Calculated properties

r2SCAN gives the (100) face of BaAu3Si in I4mm (7.0-Å-thick slab) an average nearest-neighbor distance of 2.616 Å, a separation of the film's two opposite outermost atomic planes of 4.884 Å and a smallest interatomic separation of 2.384 Å.

HSE06 gives the (010) face of ordered In0.5Al0.5P0.25Sb0.75 in Cm (10.9-Å-thick slab) an average nearest-neighbor distance of 2.555 Å, a separation of the film's two opposite outermost atomic planes of 9.618 Å and a smallest interatomic separation of 2.319 Å.